DFT results

(100)-oriented Ti₆RhCu surface (I4/mmm), 6.4 Å film | DFT-LDA (remark: doubtful: it includes the strain energy of another functional's geometry) | surface energy γ 2.31 J/m2
ordered CaZnSi₀.₅Ge₀.₅ (P6̄m2), neutral V(Zn) (next to 3 Si), 24-atom cell, from the pure elements | DFT (PBEsol) | formation energy E_f 1.59 eV
Fe₂NiAs (I4/mmm) | r2SCAN+rVV10 | electronic density of states near the Fermi level (within about 0.4 eV) 0.408 states/eV per atom | spin polarisation in the vicinity of the Fermi level -15.71 % | largest single-site spin moment (m_max) 2.870 μB
MnFe3Co (Cmmm) | MEAM (force field) (remark: without LO-TO splitting) | top zone-centre optical mode 296 cm⁻¹